Within r2SCANh+SOC, Cs3RbPb4I12 [Pm] is found to have a theoretical electronic band gap of 2.59 eV.